Calculated properties

Within r2SCAN+SOC, a V(Sn)× center in MgPt₆Sn (P4/mmm) (supercell size: 32 atoms, reference: pure elements) is found to have an energy of formation of 2.57 eV.

Within SevenNet-0 (machine-learned potential), a Ta(Hf)× center in HfTa₃C₄ (Cmmm) (supercell size: 32 atoms, reference: pure elements) is found to have an energy of formation of 0.88 eV.